Calculated properties

- L12 Pt3Sn [Pm-3m], Si substituting for Sn, 25% Si: rVV10 density of states within about 0.4 eV of the Fermi energy 0.303 states/eV per atom
- AsBiSe [Pnma, No. 62], Te_{As}, 1 of 8 replaced: PBEsol+D3(BJ) density of states within about 0.4 eV of the Fermi energy 0.203 states/eV per atom
- AgF6Pt [P-31c, No. 163], Vac_{Ag} (q = 0), 48-atom supercell: DFT-PBEsol density of states within about 0.4 eV of the Fermi energy 0.815 states/eV per atom
- In3Mg2Rh [Pmma, No. 51], Mg_{In} (q = 0) (8-fold site), 24-atom supercell: v2-sregTM density of states within about 0.4 eV of the Fermi energy 0.384 states/eV per atom
- A15 niobium-germanium, Na_{Nb}, 1 of 24 replaced: DFT (r2SCAN) density of states within about 0.4 eV of the Fermi energy 0.874 states/eV per atom
- IrNi [R-3m, No. 166]: mBEEF density of states within about 0.4 eV of the Fermi energy 1.189 states/eV per atom
- Pt4S6SeTe [P3m1, No. 156], Vac_{Pt} (q = 0) (site 4 of 4), 36-atom supercell: r2SCAN+rVV10 density of states within about 0.4 eV of the Fermi energy 0.289 states/eV per atom
- IrPdPt2Si4 [Pm, No. 6], Ge_{Si} (site 4 of 4), 25% Ge substitution: WC density of states within about 0.4 eV of the Fermi energy 0.250 states/eV per atom
- GePd2Sc2 [C2/c, No. 15]: r2SCAN+SOC density of states within about 0.4 eV of the Fermi energy 0.499 states/eV per atom
- 4H-Ag [P63/mmc]: BEEF-vdW density of states within about 0.4 eV of the Fermi energy 0.274 states/eV per atom
- Ni9Sc2V [P4/mmm, No. 123], Nb_{V}, 1 of 4 replaced: N12 density of states within about 0.4 eV of the Fermi energy 0.630 states/eV per atom
- Sn2Ti [Fddd, No. 70], Vac_{Sn} (q = 0) (4-fold site), 36-atom supercell: r2SCAN+SOC density of states within about 0.4 eV of the Fermi energy 0.699 states/eV per atom
- CuPt6W [P4/mmm, No. 123], Ni_{Cu}, 1 of 4 replaced: DFT-PBEsol density of states within about 0.4 eV of the Fermi energy 0.783 states/eV per atom, spin polarisation in the vicinity of the Fermi level -7.92 %, net magnetic moment of the simulation cell (spin only) 1.361 μ_B, maximum spin magnetic moment on a single atom 0.728 μ_B
- VCo3 [Pm-3m], Ir substituting for Co, 1 in 24: HSE12s density of states within about 0.4 eV of the Fermi energy 0.368 states/eV per atom
- Ge5SiSn6 [P3m1, No. 156], Al_{Ge} (site 2 of 5), 1 of 15 replaced: DFT (LDA) density of states within about 0.4 eV of the Fermi energy 0.128 states/eV per atom
- In5RhSc [P4/mmm, No. 123], Vac_{Rh} (q = 0), 28-atom supercell: DFT (r2SCAN) density of states within about 0.4 eV of the Fermi energy 0.371 states/eV per atom